Calculated properties

compound, space group, system, functional, remark, strain along the (001) plane normal [%]
ordered Hf0.5Ti0.5Au, P4mm, -1.5% biaxial strain in the (001) plane, r²SCAN, -, 1.827
ordered Sc0.5Al0.5N, P4/mmm, -0.8% biaxial strain in the (001) plane, r²SCAN, -, 0.556
SrNi2Si2, I4/mmm, -1.2% biaxial strain in the (001) plane, r²SCAN, -, 1.499
CuHg2InSe4, I-4, +1% biaxial strain in the (001) plane, r²SCAN, -, -1.460
Li2RaGeSe4, I-42m, -1.6% biaxial strain in the (001) plane, HSE, -, 1.841
ordered Ga0.5Al0.5P, P-4m2, +0.5% biaxial strain in the (001) plane, r²SCAN, -, -0.457
TaP, I41md, +1.6% biaxial strain in the (001) plane, r²SCAN, -, -1.366
Cs2MoF5, P4/mmm, +0.75% biaxial strain in the (001) plane, HSE, not the ground state, -0.130
NbMoN, P4/nmm, +2% biaxial strain in the (001) plane, r²SCAN, -, -1.115
NbAg4, I4/m, -1% biaxial strain in the (001) plane, r²SCAN, -, 1.453
Sr2GeO4, I4/mmm, +1% biaxial strain in the (001) plane, r²SCAN, -, -0.657
HfCuSi2, P4/nmm, +2.4% biaxial strain in the (001) plane, r²SCAN, -, -2.345
Ga2GeTe, I-42d, +1% biaxial strain in the (001) plane, r²SCAN, -, -0.851
ordered In0.25Ga0.25Al0.5N, P-42m, +1% biaxial strain in the (001) plane, r²SCAN, -, -1.151
ScRuCo2C, P4/mmm, -1% biaxial strain in the (001) plane, r²SCAN, -, 0.444
ordered In0.5Ga0.5N, I-42d, -1% biaxial strain in the (001) plane, r²SCAN, -, 1.272